[HSE06] Au4CuIn [F-43m] (remark: doubtful: it includes the strain energy of another functional's geometry): energy of formation = 0.08 eV/atom
[PET-MAD-S 1.6 (machine-learned potential)] AgAlS2 [P4_2/m]: energy of formation = -0.83 eV/atom
[LDA] Fe3Ni [Immm] (remark: doubtful: it includes the strain energy of another functional's geometry): energy of formation = 0.08 eV/atom
[LDA] Hf3SSe2Te3 [P3m1] (remark: doubtful: it includes the strain energy of another functional's geometry): energy of formation = -1.11 eV/atom
[WC] ZrSiC2 [P63mc]: energy of formation = -0.01 eV/atom
[vdW-DF-C09] GaNi6Zr [P4/mmm] (remark: doubtful: it includes the strain energy of another functional's geometry): energy of formation = -0.36 eV/atom
[PBEsol] CrV2MoO6 [R3]: energy of formation = -2.11 eV/atom
[optB86b-vdW] 211 MAX phase AlCNb2 (remark: doubtful: it includes the strain energy of another functional's geometry): energy of formation = -0.59 eV/atom
[r²SCAN] FeInLa3S7 [P6_3] (remark: not the ground state; doubtful: the run may have ended in a false, metastable or unconverged electronic or spin state): energy of formation = -1.83 eV/atom
[HSE06] Bi2Ga2S5 [P-3m1] (remark: doubtful: it includes the strain energy of another functional's geometry): energy of formation = -0.30 eV/atom
[PET-OMAD-S (machine-learned potential)] As3AuCa2Cu4 [P-4m2]: energy of formation = -0.49 eV/atom
[PET-OMAD-S (machine-learned potential)] SnHgSe2 [P4/mmm]: energy of formation = -0.29 eV/atom
[r²SCAN] AlPd2 [P6_3/mmc]: energy of formation = -0.78 eV/atom
[r2SCAN+rVV10] Al3RhRu2 [P4/mmm] (remark: doubtful: it includes the strain energy of another functional's geometry): energy of formation = -0.88 eV/atom
[LDA] CoPd2Zr [P4/mmm]: energy of formation = -0.59 eV/atom
[PBEsol] CNTa2 [P3m1]: energy of formation = -0.38 eV/atom
[LDA] AuNi2Sn3 [P6_3/mmc] (remark: doubtful: it includes the strain energy of another functional's geometry): energy of formation = -0.21 eV/atom
[rVV10] TaNbPdTe6 [Cm]: energy of formation = -0.30 eV/atom
[HSE06] Al10MoW [P312]: energy of formation = -0.23 eV/atom
[MACE-MPA-0 (machine-learned potential)] Br2La2Sb [P-3m1] (remark: doubtful: it includes the strain energy of another functional's geometry): energy of formation = -1.75 eV/atom
[rev-vdW-DF2] GeO3Zn [P2_1/m]: energy of formation = -1.68 eV/atom
[mBEEF] Pt5Sn2 [P4/mmm]: energy of formation = -0.43 eV/atom
[r²SCAN] Al4GaInN2P4 [Cm]: energy of formation = -0.68 eV/atom
[MACE-MPA-0 (machine-learned potential)] Na4O5Se [I4]: energy of formation = -1.47 eV/atom